{"formula": "CaRhSi3", "sg": "I4mm", "case": "with the lattice vectors of CaRhGe3", "xc": "r2SCAN", "ab-plane electron-phonon resistivity at 300 K [μΩ cm]": 55.99, "phonon-limited electrical resistivity ρc at 300 K [μΩ cm]": 44.92, "e-ph coupling constant": 0.927, "electronic mean free path at T = 300 K [nm]": 3.708}
{"formula": "Ta3MoW4", "sg": "P4/mmm", "xc": "r2SCAN", "ab-plane electron-phonon resistivity at 300 K [μΩ cm]": 4.524, "phonon-limited electrical resistivity ρc at 300 K [μΩ cm]": 5.837, "e-ph coupling constant": 0.230, "electronic mean free path at T = 300 K [nm]": 19.75}
{"formula": "ScZrAl", "sg": "P4/nmm", "xc": "r2SCAN", "ab-plane electron-phonon resistivity at 300 K [μΩ cm]": 34.09, "phonon-limited electrical resistivity ρc at 300 K [μΩ cm]": 109.8, "e-ph coupling constant": 0.358, "electronic mean free path at T = 300 K [nm]": 4.287}
{"formula": "Lu3N2", "sg": "P-3m1", "case": "with the lattice vectors of Sc3N2", "xc": "r2SCAN", "ab-plane electron-phonon resistivity at 300 K [μΩ cm]": 12.34, "phonon-limited electrical resistivity ρc at 300 K [μΩ cm]": 50.81, "e-ph coupling constant": 0.215, "electronic mean free path at T = 300 K [nm]": 12.47}
{"formula": "Hf2CB", "sg": "P4/nmm", "xc": "PBEsol", "ab-plane electron-phonon resistivity at 300 K [μΩ cm]": 8.482, "phonon-limited electrical resistivity ρc at 300 K [μΩ cm]": 15.79, "e-ph coupling constant": 0.285, "electronic mean free path at T = 300 K [nm]": 12.47}
{"formula": "CaCu2P2", "sg": "P-3m1", "xc": "r2SCAN", "ab-plane electron-phonon resistivity at 300 K [μΩ cm]": 19.16, "phonon-limited electrical resistivity ρc at 300 K [μΩ cm]": 52.08, "e-ph coupling constant": 0.465, "electronic mean free path at T = 300 K [nm]": 5.660}
{"formula": "ZrNbSiC", "sg": "P63mc", "case": "with the lattice vectors of ZrNbAlC", "xc": "r2SCAN", "ab-plane electron-phonon resistivity at 300 K [μΩ cm]": 24.96, "phonon-limited electrical resistivity ρc at 300 K [μΩ cm]": 67.64, "e-ph coupling constant": 0.646, "electronic mean free path at T = 300 K [nm]": 4.552}
{"formula": "TaHfInC", "sg": "P-3m1", "case": "on the lattice of TaNbInC", "xc": "r2SCAN", "ab-plane electron-phonon resistivity at 300 K [μΩ cm]": 27.18, "phonon-limited electrical resistivity ρc at 300 K [μΩ cm]": 69.40, "e-ph coupling constant": 0.346, "electronic mean free path at T = 300 K [nm]": 10.09}
{"formula": "ScMo2Al4", "sg": "I4/mmm", "xc": "r2SCAN", "ab-plane electron-phonon resistivity at 300 K [μΩ cm]": 16.95, "phonon-limited electrical resistivity ρc at 300 K [μΩ cm]": 28.72, "e-ph coupling constant": 0.251, "electronic mean free path at T = 300 K [nm]": 8.974}
{"formula": "CdTi2Mo", "sg": "P4/mmm", "xc": "r2SCAN", "ab-plane electron-phonon resistivity at 300 K [μΩ cm]": 36.90, "phonon-limited electrical resistivity ρc at 300 K [μΩ cm]": 38.03, "e-ph coupling constant": 0.545, "electronic mean free path at T = 300 K [nm]": 3.710}
{"formula": "ScTiAuGa", "sg": "P4mm", "case": "with the lattice vectors of ScTiIrGa", "xc": "PBEsol", "ab-plane electron-phonon resistivity at 300 K [μΩ cm]": 32.34, "phonon-limited electrical resistivity ρc at 300 K [μΩ cm]": 50.90, "e-ph coupling constant": 0.422, "electronic mean free path at T = 300 K [nm]": 3.555}
{"formula": "YPd5Si", "sg": "P4/mmm", "xc": "r2SCAN", "ab-plane electron-phonon resistivity at 300 K [μΩ cm]": 5.681, "phonon-limited electrical resistivity ρc at 300 K [μΩ cm]": 7.418, "e-ph coupling constant": 0.080, "electronic mean free path at T = 300 K [nm]": 46.69}